Simulation summary

At the SevenNet-l3i5 (machine-learned potential) level, ScGaF6 (R-3) shows a minimum optical phonon frequency ω<sub>min</sub> at the Γ point (imaginary modes negative) of 78.46 1/cm. At the MACE-MPA-0 (machine-learned potential) level, orthorhombic Mn<sub>4</sub>PdFe (Amm2) shows a minimum optical phonon frequency ω<sub>min</sub> at the Γ point (imaginary modes negative) of 79.10 1/cm. According to GGA-PBEsol, B2 RuGa (Pm-3m) (-0.75% biaxial strain in the (001) plane) has a minimum optical phonon frequency ω<sub>min</sub> at the Γ point (imaginary modes negative) of 225.5 1/cm. According to GGA-PBEsol, chalcopyrite AuInTe<sub>2</sub> has a minimum optical phonon frequency ω<sub>min</sub> at the Γ point (imaginary modes negative) of 21.88 1/cm. At the PBEsol+U level, ZnAlNSe (R3m) shows a minimum optical phonon frequency ω<sub>min</sub> at the Γ point (imaginary modes negative) of 102.1 1/cm. At the r2SCAN+D3(BJ) level, triclinic C<sub>4</sub>H<sub>12</sub>F<sub>4</sub>O<sub>2</sub>Se<sub>2</sub>Sn<sub>2</sub> (P-1) shows a minimum optical phonon frequency ω<sub>min</sub> at the Γ point (imaginary modes negative) of 49.84 1/cm. According to rev-vdW-DF2, trigonal CdGeSe (P3m1) has a minimum optical phonon frequency ω<sub>min</sub> at the Γ point (imaginary modes negative) of 87.16 1/cm, a reflectance R at λ = 589 nm of 69.09 %, a n at 589 nm of 2.991, a k (589 nm) of 4.773, a n at 193 nm of 0.828 and a k (193 nm) of 1.807. According to SOGGA, tetragonal BeCdSe<sub>2</sub> (I-42d) has a minimum optical phonon frequency ω<sub>min</sub> at the Γ point (imaginary modes negative) of 56.40 1/cm. According to HSE06+D3, hexagonal SiHBr<sub>3</sub> (P6<sub>3</sub>) (pressure: 4 GPa) has a minimum optical phonon frequency ω<sub>min</sub> at the Γ point (imaginary modes negative) of 55.18 1/cm. According to PET-OMat-S (machine-learned potential), Fe5Pd6Ge (Immm) has a minimum optical phonon frequency ω<sub>min</sub> at the Γ point (imaginary modes negative) of 73.85 1/cm. At the GGA-PBEsol level, rhombohedral BiGaO<sub>3</sub> (R-3c) shows a minimum optical phonon frequency ω<sub>min</sub> at the Γ point (imaginary modes negative) of -142.5 1/cm. According to MACE-MPA-0 (machine-learned potential), rhombohedral In<sub>2</sub>O<sub>6</sub>BrCl (R3m) has a minimum optical phonon frequency ω<sub>min</sub> at the Γ point (imaginary modes negative) of -63.28 1/cm. According to EAM (force field), monoclinic CoPt<sub>3</sub>Pd<sub>4</sub> (C2/m) has a minimum optical phonon frequency ω<sub>min</sub> at the Γ point (imaginary modes negative) of 58.14 1/cm. According to PET-OMat-S (machine-learned potential), tetragonal Ru<sub>3</sub>Ag<sub>2</sub>NiAl<sub>2</sub> (P4/mmm) has a minimum optical phonon frequency ω<sub>min</sub> at the Γ point (imaginary modes negative) of 66.50 1/cm. According to GGA-PBEsol, tetragonal HgTa<sub>2</sub>O<sub>6</sub> (P4<sub>2</sub>/mnm) has a minimum optical phonon frequency ω<sub>min</sub> at the Γ point (imaginary modes negative) of 45.77 1/cm, an ε<sub>∞</sub> (isotropic average) of 6.431, a n<sub>avg</sub> (long-wavelength limit, mean over directions) of 2.536 and an optical anisotropy Δn (n<sub>e</sub> − n<sub>o</sub>) of -0.144. At the MACE-MPA-0 (machine-learned potential) level, orthorhombic AlNb<sub>2</sub>Mo (Immm) shows a minimum optical phonon frequency ω<sub>min</sub> at the Γ point (imaginary modes negative) of 137.2 1/cm.